Compound  Space group  System  Theory  Substitution energy E$_{sub}$ [eV]
dipotassium ditelluride (KTe)  P-62m  point defect Sr$_{K}$ (site 1 of 2), 1 in 18  PET-OMat-S (machine-learned potential)  -1.3
Mn5Si3-type Y$_5$Si$_3$  -  point defect Cu$_{Si}$, 1 in 12  SevenNet-l3i5 (machine-learned potential)  1.5
CdClI  -  F substituting for Cl in a sheet, 1 in 12  hybrid DFT (HSE06)  -1.4
Ti$_2$Ni$_2$Zn$_3$  R-3m  point defect Pt$_{Ni}$, 1 in 8  hybrid DFT (HSE06)  -1.2